Calculated properties

| compound | system | method | remark | result |
|---|---|---|---|---|
| amorphous SiO2 on an amorphous InGaZnO4 substrate (structural model 2) | O vacancy with added F (charge +1; 4.0 Å into the amorphous InGaZnO4 from the interface; nearest its centre are F at 0.0 Å, Ga at 1.8 Å and Zn at 2.4 Å) in a stack | PBEsol on HSE06 geometries | atoms' shifts narrowly missed their lab check; one small model of the interface; includes a wider rearrangement of the stack; atoms move off their sites | initial-state shift in the 2p binding energy of one gallium atom caused by the defect centered 1.8 Å away 0.33 eV; initial-state shift in the 2p binding energy of one zinc atom caused by the defect centered 2.4 Å away -0.22 eV; initial-state shift in the 2p binding energy of one gallium atom caused by the defect centered 2.4 Å away 0.12 eV; defect-induced O 1s core-level binding energy shift (initial-state approximation, single atom at 2.6 Å from the defect centre, lower-valued of 2 groups there) 0.02 eV; defect-induced chemical shift of the oxygen 1s binding energy (initial state, one atom, higher-valued of 2 environments at 2.6 Å from the defect centre) 0.94 eV; defect-induced O 1s core-level binding energy shift (initial-state approximation, single atom at 2.7 Å from the defect centre, lower-valued of 2 groups there) -0.32 eV |
| the gas-phase dissociative ionization e⁻ + Y(iPr)Cl2 → YCl2 + iPr⁺ + 2 e⁻ | - | CCSD(T)//ωB97X-D3(BJ) | not checked against measurements | 0 K thermochemical limit for the reaction 10.07 eV |
| amorphous In-Ga-O with In:Ga = 2:1 | In atom (bonded to 6 O; 2.71 Å from the defect) at interstitial H (charge -1; as a hydroxyl; nearest metals In at 2.5 Å, In at 2.7 Å, In at 2.7 Å, In at 2.7 Å and In at 2.8 Å) | LAK on r2SCAN geometries | such values missed their lab check, which had only other elements; a learned potential made the glass; metals trap two of the electrons, and in HSE06 such forms are almost never as stable as charge +1; includes a lasting rearrangement of the glass | ¹¹⁵In C_Q -175 MHz |
| Al(iPr-amd)(CH3)2 adsorbed on Co(0001) | iPr-amd: N,N'-diisopropylacetamidinate | rev-vdW-DF2 | some starts fell apart, so it may be short-lived | longest intra-adsorbate Al-C bond length 2.36 angstrom; longest intra-adsorbate C-C bond length 1.53 angstrom; r(Al–N) within the adsorbate 1.94 angstrom; longest intra-adsorbate C-N bond length 1.46 angstrom |
| β-phase Si3N4 (0001) surface with areal densities of 6.0 NH2/nm² and 6.0 NH/nm² | band of the bend of NH bonded to Hf and Si (one mode per cell) at the reacting site after the step N-H* + N-Hf(NH2)3* → (N)2Hf(NH2)2* + NH3 (earlier: HfCl4 binds at N-H and loses Cl as HCl, then NH3 replaces the grafted group's Cl with NH2, releasing HCl (three times)), 1.5 nm² surface cell | r2SCAN+rVV10 | not checked against measurements; the product may have lower forms | out-of-plane IR intensity per cell 30 km/mol |
| amorphous mixed oxide of indium, gallium and zinc in the atomic proportions 3:2:1 | O atom (neighbours Ga at 1.80 Å (which has 4 O), Ga at 1.89 Å (3 O), Zn at 1.94 Å (4 O); 3.0 Å from the defect) at an O vacancy (charge 0; the missing O was bonded to 1 In, 1 Ga and 1 Zn; nearest metals Zn at 1.5 Å, Ga at 1.7 Å, In at 2.5 Å, In at 3.1 Å and Ga at 3.4 Å), smeared by 1 eV, energy axis anchored to the peak position measured for ZnO | r2SCAN with half a core hole | not checked against measurements; a learned potential made the glass | X-ray absorption cross section at the single peak of the oxygen K edge 1.14 Mb |
| pristine monoclinic HfO2(-111) | O atom (bonded to H and O; donating an H bond to O) of intact adsorbed H2O2, 0.76 nm⁻² coverage | r2SCAN on r2SCAN+rVV10 geometries | at best metastable, as a reacted form is lower | ground-state Bader charge of O -0.63 e |
| alpha-CaF2 | Nb-for-Ca substitution (Nb_Ca), chemical potentials referenced to the elemental phases | rev-vdW-DF2 with HSE06 band edges | not checked against measurements | midgap formation energy 4.31 eV; most stable charge state with the Fermi level at midgap 1 e |
| short-circuited W(110)/wurtzite Al0.67Sc0.33N(0001)/W(110) capacitor | 8 cation planes thick, ordered alloy with zigzag chains of the rarer cation, bcc W strained to fit the film, abrupt single-domain model, with 2/3 N added for each outermost cation at its top interface, polarized away from the top interface, planes counted from the interface that the polarization points away from | r2SCAN+rVV10 | not checked against measurements; an electrode reconstructed | average cation Bader charge in cation layer 1 2.23 e; average cation Bader charge in cation layer 2 2.23 e; average cation Bader charge in cation layer 3 2.23 e; average cation Bader charge in cation layer 4 2.23 e; average cation Bader charge in cation layer 5 2.23 e; average cation Bader charge in cation layer 6 2.23 e |
| reaction Al(C2H5)(CH3O)* → Al(CH3O)* + C2H5* on Al-terminated D0₂₃-ZrAl3(110) | - | harmonic transition-state theory on optB88-vdW//rev-vdW-DF2 | the same calculation in rev-vdW-DF2 missed its lab check on barriers | base-10 logarithm of the forward reaction rate constant in s⁻¹ at 200 °C 2.8; base-10 logarithm of the forward reaction rate constant in s⁻¹ at 300 °C 4.4; base-10 logarithm of the forward reaction rate constant in s⁻¹ at 400 °C 5.6; log10 of the reverse rate constant in s⁻¹ at 300 °C, per site at unit coverages 10.8 |
| non-crystalline InGaZnO4 | one Ne atom | rev-vdW-DF2 on r2SCAN+rVV10 geometries | not checked against measurements; a learned potential made the glass; in some cells a lower path may be missing, or the top is approximate, as no saddle converged | median permeation barrier over 5 cells (highest point on the lowest-barrier path through the glass, relative to the free gas) 2.61 eV; 5-cell median of the bottleneck energy on the easiest diffusion path through the glass, relative to the most stable site 1.95 eV |
| amorphous mixed oxide of indium, gallium and zinc in the atomic proportions 1:4:1 | O atom (of a hydroxyl; neighbours Ga at 1.84 Å (which has 5 O), Zn at 1.93 Å (4 O); H at 0.993 Å; 0.99 Å from the defect) at interstitial H (charge +1; as a hydroxyl; nearest metals Zn at 2.5 Å, Ga at 2.5 Å, Ga at 2.6 Å, Zn at 2.6 Å and Ga at 2.7 Å) | r2SCAN meta-GGA | such values missed their lab check; a learned potential made the glass | C_Q(¹⁷O) 6.36 MHz; electric-field-gradient (EFG) asymmetry η 0.81 |
| amorphous In-Zn-O with In:Zn = 1:3 | Zn atom (bonded to 4 O; 2.73 Å from the defect) at an O vacancy holding one H (charge -1; as H on metal; the missing O was bonded to 2 In and 1 Zn; nearest metals Zn at 1.9 Å, In at 2.1 Å, In at 2.2 Å, Zn at 2.6 Å and Zn at 2.9 Å) | HSE06 on r2SCAN geometries | such values missed their lab check; a learned potential made the glass; it may ionize in a larger cell; metals trap two of the electrons, and in HSE06 such forms are almost never as stable as charge +1 | C_Q(⁶⁷Zn) -24.8 MHz |
| W30Si45C25 (amorphous) | rapidly cooled from the melt, vibrations excluded | LDA + Kubo-Greenwood on PBEsol geometries | the same calculation in r2SCAN missed its lab check on glasses; glasses richer in Si come out far too low; some light atoms bonded to each other; a learned potential made the glass | zero-temperature resistivity 275 micro-ohm cm |
| Si2H6* + Br* → SiH3SiH2* + HBr* on Si-terminated TaSi2(10-12) with a Br precoverage of 7.9 per nm² | supercell area of 1.53 nm² | r2SCAN+rVV10//rev-vdW-DF2 | not checked against measurements; the surface itself rearranges; it may split as it lands; the layer rearranges into a higher form than its reference, and a lower one may exist; an adsorbed state may be short-lived; the layer has a lower arrangement that the search missed; may include a further rebuilding of the surface | surface reaction energy ΔE, each adsorbate in its own cell 0.61 eV |
| amorphous In-Ga-O with In:Ga = 1:2 | In atom (bonded to 6 O at 2.11 to 2.28 Å), melt-quench model no. 6, without defects | HSE06 on r2SCAN geometries | such values missed their lab check, which had only other elements; a learned potential made the glass | ¹¹⁵In C_Q 193 MHz |